{"formula": "atomic O on the Nb(110) surface", "case": "1.6 O atoms/nm², most stable site", "xc": "rev-vdW-DF2", "largest host-lattice atomic displacement u_max [Å]": 0.20, "host-lattice distortion energy E_dist [eV]": 0.16}
{"formula": "the transition state of the gas-phase silylation NbF5 + SiH2Cl2 → Nb(SiHCl2)F4 + HF", "case": "singlet path", "xc": "ωB97X-D3(BJ)", "d(H–F) of the forming bond [Å]": 1.11, "forming-bond H-F Mayer BO": 0.51}
{"formula": "S in place of one Al atom in the top plane of the Al-terminated γ-TiAl(110) surface", "case": "indices of the four-atom cell", "xc": "rev-vdW-DF2", "height of S relative to the top atomic plane of the clean surface [Å]": -0.34, "S offset from the lattice site [Å]": 0.34, "S–Al NN distance [Å]": 2.50, "S–Ti NN distance [Å]": 2.59, "Bader charge on S [e]": -1.39, "largest host-lattice atomic displacement u_max [Å]": 0.10}
{"formula": "diamond-cubic germanium", "case": "gold substitutional (Au_Ge), 1E20 defects/cc, defect charge -1, free-carrier scattering off", "xc": "HSE06 (partly with r2SCAN force constants) + T-matrix and Boltzmann transport", "remark": "the same calculation in r2SCAN missed its lab check on dopants that give free carriers; rough, as its electronic state depends on the k-points; the force constants are rough", "mean phonon-defect scattering rate τ⁻¹ at 0.5 THz from the force-constant perturbation VK alone [ns⁻¹]": 0.46, "mean phonon-defect scattering rate τ⁻¹ at 1 THz from the force-constant perturbation VK alone [ns⁻¹]": 18, "mean phonon-defect scattering rate τ⁻¹ at 1.5 THz from the force-constant perturbation VK alone [ns⁻¹]": 180, "mean phonon-defect scattering rate τ⁻¹ at 2 THz from the force-constant perturbation VK alone [ns⁻¹]": 120, "mean phonon-defect scattering rate τ⁻¹ at 3 THz from the force-constant perturbation VK alone [ns⁻¹]": 71, "mean phonon-defect scattering rate τ⁻¹ at 4 THz from the force-constant perturbation VK alone [ns⁻¹]": 21}
{"formula": "N2* → 2 N* on F-precovered Rh(111) (11.9 F/nm²)", "case": "surface cell area 1.01 nm²", "xc": "RPBE//rev-vdW-DF2", "remark": "the layer rearranges into a higher form than its reference, and a lower one may exist; the reactant is unbound in this method, so this means little", "intrinsic activation energy of the surface step, from the adsorbed reactant [eV]": 5.21}
{"formula": "clean (100)-oriented TiN surface", "case": "Hf atom (in C9H24HfN3; bonded to 3 N, and to N of the surface) of the adsorbed product of the step Hf(NEtMe)4 → Hf(NEtMe)3* + NEtMe*, adsorbate coverage of 0.86 per nm²", "xc": "RPBE ΔSCF on r2SCAN+rVV10 geometries", "remark": "not checked against measurements; the product may have lower forms; less sure for a transition metal in a compound", "core-level Hf 4f7/2 binding-energy shift (relative to Hf bonded to 4 N in gaseous Hf(NEtMe)4, after adding the adsorbate-free surface's work function) [eV]": -1.70}
{"formula": "t-zirconia", "case": "substitutional silicon on the zirconium site (Si_Zr)", "xc": "r2SCAN", "remark": "this charge state isn't settled", "closest silicon–oxygen distance, charge state +4 [Å]": 1.67, "displacement of Si from the lattice site in charge state +4 [Å]": 0.84, "closest silicon–oxygen distance, charge state +3 [Å]": 1.66, "displacement of Si from the lattice site in charge state +3 [Å]": 0.76, "closest silicon–oxygen distance, charge state 0 [Å]": 1.68, "displacement of Si from the lattice site in charge state 0 [Å]": 0.00}
{"formula": "titanium trialuminide (Al3Ti)", "sg": "No. 139", "case": "random distribution of Al on the Ti sublattice, tetragonal D022, Ti-site defect fraction 25%, equivalent to 6.2 in every 100 lattice sites", "xc": "PBEsol", "typical spacing from one titanium atom to the closest other titanium atom [Å]": 3.83, "typical dNN(Ti→Al) [Å]": 2.71, "typical spacing from one aluminum atom to the closest other aluminum atom [Å]": 2.72}
{"formula": "B at the (11-24)[1-100] symmetric tilt grain boundary in hcp Ru", "case": "interstitial, 1.55 solute atoms per nm²", "xc": "PBEsol + Landauer transport", "remark": "the same calculation in r2SCAN missed its lab check on pure metals' clean boundaries; may not be converged", "solute contribution to the specific grain boundary resistance [fΩ m²]": -0.043, "resistance–area product (RA) [fΩ m²]": 0.699, "average reflection probability R [%]": 55.0, "area-normalised Landauer conductance, G/A [×10¹⁵ S/m²]": 0.7878}
{"formula": "a-InGaZnO4 (6.9 OH/nm²)", "case": "full inhibitor layer of butanethiol (bound by BuSH + OH* → C4H9S* + H2O), in-plane cell area 1.16 nm², areal density of 5.2 molecules/nm²", "xc": "optB88-vdW//r2SCAN+rVV10", "remark": "r2SCAN+rVV10 missed its lab check on layers' densities and losses; one patch of a glass that a learned potential made; the slab has a lower form", "mean reaction energy per molecule [eV]": -0.61, "ΔE_rxn for re-adsorbing the most weakly bound molecule [eV]": -0.28}
{"formula": "amorphous phase of In-Ga-Zn-O with 1:3:2 cation stoichiometry", "case": "O vacancy (charge +1; the missing O was bonded to 1 Ga and 3 Zn; nearest metals Zn at 1.4 Å, Ga at 1.6 Å, Ga at 3.2 Å, Zn at 3.2 Å and Ga at 3.6 Å)", "xc": "LAK on r2SCAN geometries", "remark": "not checked against measurements; a learned potential made the glass; this form is never the stable one in HSE06", "root-mean-square width of the entire electron spin resonance spectrum arising from indium, gallium and hydrogen hyperfine interactions [mT]": 37.4, "root-mean-square width of the entire electron spin resonance spectrum arising from indium, gallium and hydrogen hyperfine interactions (neglecting the nucleus that broadens it most) [mT]": 2.5, "spin participation ratio (as a fraction of a cell of about 170 atoms)": 0.045}
{"formula": "SiMe3Cl adsorbed on α-quartz SiO2(0001) with 9.7 geminal silanols per nm²", "case": "0.70 intact molecules per nm²", "xc": "rev-vdW-DF2//r2SCAN+rVV10", "remark": "the same calculation in r2SCAN+rVV10 missed its lab check", "ΔE_ads (negative means binding) [eV]": -0.32}
{"formula": "CoCp(CO)2 adsorbed on Al/Co-terminated CoAl(110)", "xc": "rev-vdW-DF2", "remark": "the program warned about an electronic state", "ΔZPVE on adsorption [eV]": -0.02, "net Bader charge of the adsorbate [e]": -0.93, "adsorption-induced work function change at a coverage of one adsorbate per 1.6 nm² [eV]": -0.30, "highest harmonic vibrational frequency of the adsorbate [cm^-1]": 3163}
{"formula": "the reaction CCCCC* → CCC* + C2* on Al/Ni-terminated NiAl(110)", "xc": "r2SCAN+rVV10//rev-vdW-DF2", "remark": "not checked against measurements", "surface reaction energy ΔE, each adsorbate in its own cell [eV]": 0.07}
{"formula": "F-terminated β-Ga2O3(010) (11.6 F/nm²)", "case": "reaction Ga(CH3)2* + F* → Ga vacancy + GaF(CH3)2(g) at a top Ga atom (originally bonded to 3 F and 2 O), 1.37 nm² surface cell", "xc": "ωB97M-V//r2SCAN+rVV10", "remark": "not checked against measurements; a state may be metastable; the surface is metastable, as it has a lower form", "etch product desorption energy [eV]": 3.18}
{"formula": "polar orthorhombic Hf0.5Zr0.5O2 (space group 29) with a cation-site Ti fraction of 12.5%", "case": "zero stress, single Hf14Zr14Ti4O64 SQS, single domain, axis 1 ∥ long axis, axis 3 ∥ P (fluorite reference)", "xc": "LDA", "remark": "not checked against measurements", "C11 [GPa]": 378, "C22 [GPa]": 397, "C33 [GPa]": 378, "C23 [GPa]": 129, "C13 [GPa]": 110, "C12 [GPa]": 149}
{"formula": "dissociation of an isolated SnF3Br molecule into SnF3 and Br⁻ upon capture of a free electron", "xc": "B2GP-PLYP-D3(BJ)//ωB97X-D3(BJ)", "remark": "not checked against measurements", "thermochemical threshold at 0 K [eV]": -0.19}
{"formula": "perovskite SrTiO3 with 1 Sr substituting for Ti and 1 O vacancy per 8 formula units", "case": "lowest-energy configuration found, zero stress, space group P1, pseudocubic axes with a ≤ b ≤ c", "xc": "r2SCAN+rVV10", "remark": "not checked against measurements; omits the quantum motion that keeps real SrTiO3 non-polar; includes local shifts around the defects", "average Ti polar off-centering along a [Å]": 0.115, "avg. Ti polar shift ∥ b [Å]": 0.078, "mean polar off-centring of titanium along the c axis [Å]": 0.113}
{"formula": "polar orthorhombic Hf0.5Zr0.5O2 (space group 29) with a cation-site Te fraction of 12.5%", "case": "zero stress, single Hf14Zr14Te4O64 SQS, single domain, axis 1 ∥ long axis, axis 3 ∥ P (fluorite reference)", "xc": "LDA", "remark": "not checked against measurements", "d31 [pm/V]": -2.3, "d32 [pm/V]": -1.7, "d15 [pm/V]": -3.3, "d24 [pm/V]": 6.8}
{"formula": "gaseous Mo(N(CH3)2)3(SiH3)", "xc": "PBE0-D3(BJ)//ωB97X-D3(BJ)", "remark": "a ground state's spin is unsure", "ES − ET [kJ/mol]": 3.4}
{"formula": "gaseous Mo(Me-amd)2⁺", "case": "quartet, cation of: bis(N,N'-dimethylacetamidinato)molybdenum", "xc": "ωB97X-D3(BJ)", "Hirshfeld charge of the molybdenum atom [e]": 0.74, "Hirshfeld charge on each N,N'-dimethylacetamidinato ligand [e]": 0.13, "integrated spin density on the Mo atom (Hirshfeld partitioning)": 2.63, "Hirshfeld spin population on each N,N'-dimethylacetamidinato ligand": 0.19}
{"formula": "α-gallium nitride", "case": "substitutional rhenium on the gallium site (Re_Ga), global-minimum configuration found for each charge state", "xc": "DD-r2SCAN", "remark": "not checked against measurements", "P_min (q = +2, EF at VBM), lowest principal value of the elastic dipole tensor Pij (P > 0 for expansion) [eV]": 1.6, "middle of the three eigenvalues of the elastic dipole P, charge state q = +2, Fermi level pinned at the VBM, P > 0 for expansion [eV]": 10.0, "largest principal value of the elastic dipole tensor in charge state +2 with the Fermi level at the VBM (positive for lattice expansion) [eV]": 10.0}
{"formula": "otherwise H-covered (0001) surface of 4H-SiC", "case": "reaction SiCl2(g) + CH3* → CH2(SiHCl2)* (insertion in a surface bond) at a surface Si atom, H on an adjacent Si, 0.98 nm² surface cell", "xc": "ωB97M-V//r2SCAN+rVV10 with a CCSD(T) cluster correction", "remark": "not checked against measurements", "adsorption energy before reaction (negative if bound) [eV]": -0.36, "product energy referenced to the separated reactants [eV]": -1.58}
{"formula": "a-Na2Si2O5", "case": "reaction Si-O + H2O → Si-OH + H-O of one molecule with one Si-O bond, at one 1.67 Å bond selected for low product energy, attacked Si coordinated by 4 O, leaving O by 2 Si and 1 Na, its other bonds at 92° and 150° to the breaking bond", "xc": "r2SCAN on r2SCAN+rVV10 geometries", "remark": "barely checked against measurements; a learned potential made the glass; other bonds change too; probably about 0.2 eV too low, to judge by coupled cluster on molecules; the search is unsure in glasses with a metal", "E(TS) − E(free molecule) − E(empty glass) [eV]": 0.84}